Task: estimate the r²SCAN+rVV10 result for CsKSn₂Sb₂ (P3m1).
Answer: electron effective mass m* 0.14 m_0

Task: estimate the r2SCAN result for GdTiO₃Cl (C2/m).
Answer: electron effective mass m* 6.60 m_0

Task: estimate the r2SCAN result for alpha-lithium praseodymium tungstate.
Answer: electron effective mass m* 6.30 m_0

Task: estimate the r²SCAN+U result for PbFe₃(CO₃)₄ (C2).
Answer: electron effective mass m* 4.90 m_0

Task: estimate the r²SCAN+U+rVV10 result for KCrVCl₆ (P3̄1c).
Answer: electron effective mass m* 28.00 m_0

Task: estimate the r²SCAN+rVV10 result for CsNi₂Se₃ (P3̄m1).
Answer: electron effective mass m* 0.64 m_0

Q: What does r²SCAN+rVV10 give for GaPSe₄ (P222)?
A: The electron effective mass m* is 1.40 m_0.

Task: estimate the r2SCAN result for Ca2InOsO6 (P21/c).
Answer: electron effective mass m* 1.60 m_0

Task: estimate the r²SCAN+rVV10 result for C₁₄H₁₄CdN₄S₂ (P2₁/c).
Answer: electron effective mass m* 6.20 m_0

Task: estimate the r2SCAN result for Ag7NbS6 (Pc).
Answer: electron effective mass m* 0.31 m_0

Q: What does r²SCAN+rVV10 give for CsNaHfS3 (Cmcm)?
A: The electron effective mass m* is 0.61 m_0.

Q: What does r²SCAN+rVV10 give for Sn2Se3S (P-1)?
A: The electron effective mass m* is 0.36 m_0.